{"formula": "NaNbS3", "sg": "Pna21", "xc": "r2SCAN+rVV10", "mean atomic volume [Å³ per atom]": 20.4}
{"formula": "ThRu2P2", "sg": "P-3m1", "xc": "DFT-PBEsol", "mean atomic volume [Å³ per atom]": 17.6}
{"formula": "UMoB4", "sg": "P6/mmm", "xc": "DFT (r2SCAN)", "ρ [g/cm3]": 10.60, "energy above the convex hull of competing phases [meV per atom]": 22, "cohesive energy [eV/atom]": 6.53, "electronic DOS g(EF) [per eV per atom]": 0.58}
{"formula": "Na3TaO4", "sg": "P2/c", "xc": "r2SCAN+rVV10", "net magnetic moment μ [μ_B/atom]": 0.00}
{"formula": "HfZr4C5", "sg": "I4/m", "xc": "PBEsol, Reuss's bound at 300 K", "PBEsol Reuss bulk modulus KR at 300 K [GPa]": 232.2}
{"formula": "NaYTl2", "sg": "Fm-3m", "xc": "phonons alone in r2SCAN, at 300 K", "r2SCAN electron mean free path at 300 K [nm]": 13.0}
{"formula": "Ti2CO", "sg": "R-3m", "xc": "r2SCAN+rVV10", "mean atomic volume [Å³ per atom]": 9.9}
{"formula": "HP3-silicon(IV) sulfide", "xc": "hybrid DFT (HSE06)", "calculated minimum direct band gap [eV]": 4.33}
{"formula": "cubic Laves phase ZrFe2", "xc": "phonons alone in PBEsol, with the spins held in order, at 300 K", "phonon-limited electrical resistivity at 300 K [μΩ-cm]": 25.84, "phonon-limited electron MFP at 300 K [nm]": 5.8}
{"formula": "Rb2InAlF6", "sg": "Fm-3m", "xc": "r2SCAN+rVV10", "ρ [g/cm3]": 4.21, "energy above the convex hull of competing phases [meV per atom]": 61, "cohesive energy [eV/atom]": 4.51}
{"formula": "barium thiocyanate", "sg": "C2/m", "xc": "DFT (r2SCAN)", "energy above the convex hull of competing phases [meV per atom]": 165}
{"formula": "chlorine oxytrifluoride", "sg": "P-1", "xc": "the Bethe-Salpeter equation for an X-ray absorption spectrum (on r2SCAN's bands)", "O K-edge XANES first-peak cross section (BSE) [Mb]": 2.637}
{"formula": "aluminium monosulfide", "sg": "P-3m1", "xc": "r2SCAN+rVV10", "net magnetic moment μ [μ_B/atom]": 0.00}
{"formula": "CaNbAsSe", "sg": "P63mc", "xc": "a calculation of effective masses (r2SCAN on HSE06's structure, without spin-orbit coupling)", "mh* along the lightest direction [mₑ]": 0.35, "effective hole mass mh* along the direction of largest mass [mₑ]": 0.35, "splitting between the top two valence bands at the VBM [eV]": 1.33, "closest approach in energy of the next band to the lowest conduction band in the vicinity of the CBM [eV]": 0.35, "smallest energy separation to the next band among states near the valence band maximum [eV]": 0.92, "larger of mean me* and mean mh* at the r²SCAN level [mₑ]": 0.92}
{"formula": "Ti3MoC4", "sg": "R-3m", "xc": "DFT-PBEsol", "superconducting coherence length in the clean limit [nm]": 58, "λep⟨(ħω)²⟩ [meV²]": 1118, "relative spread of the superconducting gap Δk across the Fermi surface [%]": 75, "λL (clean limit) [nm]": 63, "ω_log [meV]": 27.3}
{"formula": "BiSbTe2", "sg": "P3m1", "xc": "DFT-PBEsol", "mean atomic volume [Å³ per atom]": 32.4}